Computed values

reaction AlH3(N(CH3)3)* → AlH3* + N(CH3)3* on Rh(111) precovered with 2.5 Me-amd per nm², 1.57 nm² cell, Me-amd: N,N'-dimethylacetamidinate / harmonic transition-state theory on r²SCAN+rVV10//rev-vdW-DF2 (remark: the same calculation in rev-vdW-DF2 missed its lab check on clean surfaces' barriers; it may split as it lands; no saddle, and the path may rise further; the slab's lower magnetic state isn't used; may be too fast, as any rise to the separated fragments isn't counted) / log10 of the rate constant of the forward reaction in s⁻¹ at 200 °C: 0.5 / log10 of the rate constant of the forward reaction in s⁻¹ at 300 °C: 3.0 / log10 of the rate constant of the forward reaction in s⁻¹ at 400 °C: 4.7
Au [#225], Sc_Au at the 1/2⟨110⟩ edge dislocation, 1/2⟨110⟩(111) slip system, dislocation line along ⟨112⟩, one defect every 10.0 Å along the dislocation / DFT-PBEsol / distance between Sc and its closest neighboring atom at the core: 2.80 Å / Löwdin Q(Sc), core site: 0.22 e / distance from the dislocation core center to the most stable site: 1.5 Å / excess Voronoi cell volume at its preferred segregation site in the solute-free core: 4.0 %
α-cristobalite SiO$_{2}$(101) surface with a single-silanol density of 4.9 nm⁻², reaction O-Sb(NMe2)2* + H2O + H2O → O-Sb(NMe2)(OH)* + HNMe2 + H2O (co-reactant's ligand exchange; following O-H* + Sb(NMe2)3 → O-Sb(NMe2)2* + HNMe2; the grafted Sb is bonded to one O of the surface), periodic surface cell, 1.63 nm² / HSE06-D3(BJ)//r²SCAN+rVV10 (remark: r2SCAN+rVV10 missed its lab check on barriers) / barrier height referenced to the adsorbed state: 0.60 eV / transition state energy with respect to the isolated reactants: -0.55 eV / reverse barrier from the adsorbed products: 0.43 eV / overall reaction barrier, maximum energy rise from any state to a subsequent state, including product desorption: 1.02 eV
HfC [Fm-3m], Ru on C's site / DFT (r2SCAN) (remark: not checked against measurements) / defect formation energy of dissolved Ru, carbon chemical potential from diamond, Ru from its bulk: 6.98 eV
gaseous B(vinyl)Cl2, name: dichloro(vinyl)borane / binary-encounter-Bethe (BEB) theory on G0W0 levels//ωB97X-D3(BJ) (remark: not checked against measurements) / total electron impact ionisation cross-section at 100 eV: 13.0 Å² / total electron impact ionisation cross-section at 200 eV: 10.1 Å² / total electron impact ionisation cross-section at 500 eV: 5.79 Å² / total electron impact ionisation cross-section at 1000 eV: 3.48 Å²
gaseous WHCl2, name: dichlorohydridotungsten / binary-encounter-Bethe (BEB) theory on G0W0 levels//ωB97X-D3(BJ) (remark: not checked against measurements) / total electron impact ionisation cross-section at 70 eV: 12.9 Å² / total electron impact ionisation cross-section at 100 eV: 12.3 Å² / total electron impact ionisation cross-section at 200 eV: 9.49 Å² / total electron impact ionisation cross-section at 500 eV: 5.45 Å² / total electron impact ionisation cross-section at 1000 eV: 3.27 Å²
hexagonal La$_{2}$O$_{3}$, Sn$_\text{La}$ center, spin-polarized, total moment 0 μB at charge state +1 and 1 μB at charge state 0, not the lowest-energy structure but a metastable one at charge state 0 / HISS (remark: one charge is never the lowest (negative U); one vibration describes it poorly; from an extrapolated curve; such barriers missed their lab check, and real ones can be far lower) / classical thermal barrier for electron capture from the 1D configuration-coordinate model, starting charge state +1: 0.07 eV / Marcus barrier for electron capture in charge state +1: 0.04 eV
hydrolytic Si–N scission by the acid H$_{3}$O⁺(aq) in a Si(NH$_{2}$)$_{3}$-NH$_{2}$ cluster representing silicon nitride, extra explicit waters: 2, etchant: 1 M, mechanism: associative, path: alternative to the lowest found / PBE0-D3(BJ)/SMD//B3LYP-D4 (remark: this method missed its lab check; ωB97M-V's Si-N barriers are far below those from measured etch rates) / maximum Gibbs energy rise from the reactants or any minimum to a later transition state at 25 °C: 36.3 kJ mol⁻¹